{"compound": "Ti6Rh7Al16", "space_group": "Fm-3m", "system": "neutral Al vacancy (9-fold site), 29-atom cell, from the pure elements", "method": "PBEsol", "defect formation enthalpy ΔHf [eV]": 2.81}
{"compound": "rhombohedral Ni2PdSi4", "space_group": "R-3m", "system": "(11-20) surface plane, 9.1 Å slab", "method": "vdW-DF-cx", "DOS within ~0.2 eV of EF [states/eV per atom]": 0.312}
{"compound": "KNaHg2Br6", "space_group": "R-3", "system": "(11-20) surface, 3.6 Å film", "method": "r2SCAN", "surface energy γ [J m-2]": 0.10}
{"compound": "Ru5Pt4", "space_group": "I4/mmm", "system": "(001) surface, 7.6 Å film", "method": "LDA", "remark": "doubtful", "DOS within ~0.2 eV of EF [states/eV per atom]": 1.185}
{"compound": "InGaS2", "space_group": "C2/m", "method": "rev-vdW-DF2", "incompressibility [GPa]": 30}
{"compound": "tetragonal Ag2CaS4Sn", "space_group": "I-42m", "system": "neutral silver-site vacancy, pure-element reservoirs, 32-atom supercell", "method": "HSE06", "remark": "doubtful: it includes the strain energy of another functional's geometry", "defect formation enthalpy ΔHf [eV]": 1.97}
{"compound": "triclinic C3HfTa2V", "space_group": "P1", "method": "SevenNet-l3i5 (machine-learned potential)", "enthalpy of mixing ΔH_mix from the C2/m end members Ta2V2C3 and Ta2Hf2C3 [meV/atom]": 41.84}
{"compound": "HfO8TiV2", "system": "(100)-cut slab, slab thickness of about 10 Å, surface indexed in the ordered cell", "method": "HSE06", "maximum site-projected spin moment [Bohr magnetons]": 0.868}
{"compound": "tetragonal Cd6MgSe8Zn", "space_group": "I-4m2", "method": "vdW-DF3-opt1", "calculated maximum gap around the Fermi energy [eV]": 0.646, "calculated HOMO-LUMO gap [eV]": 0.646}
{"compound": "monoclinic Al3Ga5N6P2", "space_group": "Cm", "method": "r2SCAN+D3(BJ)-ATM", "DOS within ~0.4 eV of EF [states/eV per atom]": 0.026}
{"compound": "hexagonal Rh3W", "space_group": "P63/mmc", "system": "ruthenium replacing tungsten, 1 in every 6 substituted", "method": "HSE06", "substitution energy [eV]": 1.86}
{"compound": "tetragonal Ag2Cu", "space_group": "P4/nmm", "system": "(101) surface plane, 8.2 Å slab", "method": "HISS", "DOS within ~0.2 eV of EF [states/eV per atom]": 0.272}
{"compound": "CdBe2S3", "space_group": "Cc", "method": "r2SCAN", "electron effective mass m* [m_e]": 0.43}
{"compound": "tetragonal Ga4Ni3RuY2", "space_group": "P-4m2", "system": "neutral ruthenium-on-yttrium antisite defect, cell size N_atoms = 30", "method": "r2SCAN", "DOS within ~0.4 eV of EF [states/eV per atom]": 0.535}
{"compound": "monoclinic Cu3NiPt2", "space_group": "C2/m", "system": "(110) surface plane, 10.1 Å slab", "method": "r2SCAN", "electron work function [eV]": 4.73}
{"compound": "tetragonal Ag2In5", "space_group": "I4/mmm", "system": "germanium replacing indium (site 2 of 3), 1 in every 25 substituted", "method": "PET-MAD-S 1.6 (machine-learned potential)", "substitution energy [eV]": 0.55}
{"compound": "LaLuSc2O6", "space_group": "Imm2", "system": "Mg substituting for Sc, 1 in 6", "method": "DD-r2SCANH", "remark": "doubtful: the run may have ended in a false, metastable or unconverged electronic or spin state", "calculated maximum gap around the Fermi energy [eV]": 5.285, "calculated HOMO-LUMO gap [eV]": 0.000}
{"compound": "Ag6Pt5", "system": "(100)-cut slab, ~9 Å slab cut parallel to {211} of the cubic parent structure, with Au occupying the outermost Pt sites", "method": "HSE06", "calculated electronic band gap [eV]": 0.00}
{"compound": "orthorhombic GaLa2NiSi2", "space_group": "Imm2", "system": "(010) surface plane, 8.4 Å slab", "method": "PBEsol", "DOS within ~0.2 eV of EF [states/eV per atom]": 0.619}
{"compound": "orthorhombic GaSrZn", "space_group": "Imm2", "system": "(100) surface plane, 6.9 Å slab", "method": "r2SCAN", "DOS within ~0.2 eV of EF [states/eV per atom]": 0.664}
{"compound": "rhombohedral La2SbSe", "space_group": "R-3m", "system": "(11-20) surface plane, 4.4 Å slab", "method": "vdW-DF-cx", "remark": "doubtful", "DOS within ~0.2 eV of EF [states/eV per atom]": 0.677}
{"compound": "PbS2", "space_group": "Pa-3", "system": "(110) surface, 9.7 Å film", "method": "HSE06", "surface energy γ [J m-2]": 0.24}
{"compound": "InAlGa2As2P2", "space_group": "Pm", "method": "WC", "mean atomic volume [Å^3/atom]": 22.9}
{"compound": "CdI2-type PdTe2", "system": "sulfur replacing tellurium, 1 in every 36 substituted", "method": "PBEsol", "DOS within ~0.4 eV of EF [states/eV per atom]": 0.472}